First-principles data

Q: What does DFT (r2SCAN) give for Ba2Ir3O8 in C2/m?
A: The size of the spin moment per iridium atom with spin-orbit interaction included is 0.22 μ_B.

Q: What does r2SCAN+U+rVV10 give for Tl2CuCoO4 in Fddd, No. 70?
A: The formation energy from the elements is -0.7 eV atom⁻¹.

Q: What does DFT (r2SCAN) give for SrMgCuGa2 in Imm2, No. 44?
A: The reflectance at 450 nm is 56 %, the reflectance at 550 nm is 60 %, the reflectance at 633 nm is 55 % and the reflectance at 650 nm is 55 %.

Task: estimate the r2SCAN+rVV10 result for BiSn3Se6 in P21/m, No. 11.
Answer: Fermi-level density of states g(EF) in the presence of SOC 0.24 per eV per atom

Q: What does DFT (r2SCAN) give for ZrCo in Pnma, No. 62?
A: The Zr 4d partial density of states at the Fermi level per eV per Zr atom is 0.44 and the Co 3d partial density of states at the Fermi level per eV per Co atom is 0.32.

Q: What does DFT (r2SCAN) give for MnAu in P4/mmm, No. 123?
A: The magnetization M is 0.0 μB per atom.

Q: What does DFT (r2SCAN) give for RbNpV2O8 in C2/m?
A: The size of the spin moment per neptunium atom with spin-orbit interaction included is 1.64 μ_B and the net μ_spin (SOC) is 1.88 μB per formula unit.

Q: What does r2SCAN+rVV10 shifted to the HSE06 gap give for LaCeO2I2 in P4mm?
A: The ordinary refractive index at 589 nm is 2.02 and the refractive index for 589 nm light polarised parallel to the c-axis is 1.95.

Q: What does DFT (r2SCAN) give for BaGe5 in Imma (remark: elastically unstable)?
A: The elastic tensor component C44 is 17.4 GPa, the elastic tensor component C55 is -2.2 GPa and the elastic tensor component C66 is 35.3 GPa.

Q: What does DFT (r2SCAN) give for KNaCuP in P21/m, No. 11?
A: The density-of-states mass of conduction electrons is 0.44 m₀, the effective density of states in the conduction band at room temperature is 7.3e+18 cm⁻³, the energy separation to the next conduction band is 0.79 eV, the mh* is 1.6 m₀, the density of states effective mass of holes is 2.7 m₀ and the effective DOS Nv (T = 300 K) is 1.1e+20 cm⁻³.

Task: estimate the DFT (r2SCAN) result for Ni2IrSn in P4/mmm, No. 123.
Answer: nickel electric field gradient (Vzz) 2.57 ×10²¹ V/m², EFG asymmetry parameter η at the Ni site 0.50, modulus of the nickel nuclear quadrupole coupling e²Qq/h 10.1 MHz, Ni NQR frequency ν_NQR (highest line) 5.23 MHz, tin electric field gradient (Vzz) 7.95 ×10²¹ V/m² and EFG asymmetry parameter η at the Sn site 0.00

Task: estimate the DFT (r2SCAN) result for MgPd12Bi3 in P4/mmm.
Answer: plasma frequency ωp 2.35 eV, rms Fermi velocity ⟨v_F²⟩^(1/2) 3.84 ×10⁵ m/s, product of resistivity and mean free path 37.0 ×10⁻¹⁶ Ω m², minimum plasma energy ħω_p 1.71 eV, largest principal value of ωp 2.61 eV and ρλ product along the best axis 30.7 ×10⁻¹⁶ Ω m²

Task: estimate the r2SCAN+rVV10 result for Ac4N2Se2S in C2/m, No. 12.
Answer: avg. Bader charge (Ac) 1.98 e, avg. Bader charge (N) -1.83 e, avg. Bader charge (Se) -1.42 e and avg. Bader charge (S) -1.42 e

Q: What does DFT (r2SCAN) give for HfZr2PdCu2Al3 in Amm2, No. 38?
A: The number of electrons in occupied 3d states per Cu atom is 9.6, the occupied Cu 3d band centre relative to EF is -3.54 eV, the number of electrons in occupied 3p states per Al atom is 2.5 and the occupied Al 3p band centre relative to EF is -2.87 eV.

Task: estimate the DFT (r2SCAN) result for AgNbMoO6 in P-31c, No. 163.
Answer: theoretical min. direct gap 1.31 eV

Task: estimate the hybrid DFT (HSE06) result for K2LaSmS4 in P2/m, No. 10 (remark: 4f levels left out).
Answer: theoretical min. direct gap 3.30 eV